DFT results

HSE12s run on Cs2PbCl2At2 in I4/mmm, at 6 GPa finished: volume = 36.3 Å³ per atom
MACE-MPA-0 (machine-learned potential) run on Ba4AsP in P4/mmm finished: volume = 39.4 Å³ per atom
HSE06+D3(BJ) run on P₂Se in P2₁/m, No. 11, ε_biax = +1.5% in the (001) plane finished: calculated bandgap energy = 0.51 eV
PET-MAD-S 1.6 (machine-learned potential) run on MgSr₂Sb₂ in Cmc2₁, No. 36, -2.4% uniaxial strain parallel to [001] finished: lowest zone-center optical phonon frequency (negative if imaginary) = 61.82 cm-1
N12-SX run on ordered In₀.₈Ga₀.₂P in I4̄, No. 82, uniaxial [100] strain of -4.5%, laterally clamped finished: calculated minimum direct band gap = 1.893 eV; vs lab value: unstrained In0.8Ga0.2P (alloy, F-43m): band gap 1.54 eV (single crystal, 300 K, direct, absorption)
HSE06+D3(BJ) run on germanium ditelluride in P2₁/c, No. 14 (remark: doubtful: the gap is so narrow that the bands may be crossed or inverted) finished: calculated bandgap energy = 0.14 eV; vs lab value: GeTe2 (phase not stated): optical gap 0.84 eV (film, annealed at 80 °C, partly crystallised, Tauc plot)
PET-OMat-S (machine-learned potential) run on SnAlBa in P6̄m2, No. 187 finished: lowest zone-center optical phonon frequency (negative if imaginary) = 13.84 cm-1
DFT (r2SCAN) run on HP3-silicon disulfide, ε_biax = +1.6% in the (110) plane finished: energy relative to the unstrained structure = 2.055 meV per atom, half-trace of the in-plane stress tensor (compression negative) = 0.972 GPa
WC run on Mg₄Hg₂SeTe₅ in P3m1, No. 156, +1.6% uniaxial strain parallel to [112̄0] finished: calculated bandgap energy = 0.18 eV
PET-MAD-S 1.6 (machine-learned potential) run on Ga₄N₃Sb in P3m1, No. 156 (remark: without LO-TO splitting) finished: highest-frequency Γ mode without LO–TO splitting = 693 cm-1
DFT-PBEsol run on CuAgBa₂ in R3m, No. 160 finished: volume = 36.5 Å³ per atom
EAM (force field) run on Ag₂Au in C2/m, No. 12, -2.25% (001) biaxial strain, out-of-plane dimension fixed finished: energy relative to the unstrained structure = 14.81 meV per atom, half-trace of the in-plane stress tensor (compression negative) = -6.721 GPa
SevenNet-0 (machine-learned potential) run on Sr2ZnAl7 in P-4m2 finished: elastic stiffness coefficient c44 = 10.71 GPa, Poisson's ratio (Voigt–Reuss–Hill average) = 0.382, longitudinal wave velocity of the polycrystalline aggregate = 4.549 km s⁻¹, speed of sound (shear waves, polycrystal) = 1.985 km s⁻¹, Debye temperature from elastic wave velocities = 237.4 K
DFT-PBEsol run on ZnCdSeTe in P3m1, No. 156 finished: volume = 28.0 Å³ per atom
MACE-MPA-0 (machine-learned potential) run on AuPtZn₂Ba in I4mm, No. 107 (remark: without LO-TO splitting) finished: highest-frequency Γ mode without LO–TO splitting = 155 cm-1
AM05 run on Al₅In₂N₄As₃ in R3m, No. 160 finished: electronic density of states near the Fermi level (within about 0.4 eV) = 0.227 states/eV per atom
HSE06+D3 run on F in C2/m, at 1.5 GPa finished: lowest zone-center optical phonon frequency (negative if imaginary) = 65.40 cm-1
DFT (LDA) run on Zn₃MgCd₂S₆ in P1, No. 1 (remark: doubtful: it includes the strain energy of another functional's geometry) finished: formation energy = -0.90 eV per atom
v2-sregTM run on ordered In₀.₂Ga₀.₈As in I4̄m2, No. 119 finished: CBM effective mass = 0.04 mₑ
DFT (r2SCAN) run on Na₂Rb₂SeTe in P4mm, No. 99 finished: static relative permittivity = 8.0
CHGNet 0.3.0 (machine-learned potential) run on AlTi₂N in P6₃/mmc, No. 194, ε_biax = -1% in the (0001) plane finished: volume = 13.1 Å³ per atom
DFT-PBEsol run on Zn₂Pd₂MgBa in P3̄m1, No. 164, +1% (112̄0) biaxial strain, out-of-plane dimension fixed finished: lowest zone-center optical phonon frequency (negative if imaginary) = 58.81 cm-1
r2SCAN+SOC run on Si₄C₃Ge in Pmm2, No. 25, ε_biax = -1% in the (001) plane (remark: doubtful) finished: energy relative to the unstrained structure = 2.485 meV per atom
DFT (r2SCAN) run on SnNiAuPd in P3m1, No. 156 finished: product of resistivity and electron mean free path in the ab plane = 11.73 10⁻¹⁶ Ω m², bulk resistivity × MFP, c direction = 14.41 10⁻¹⁶ Ω m²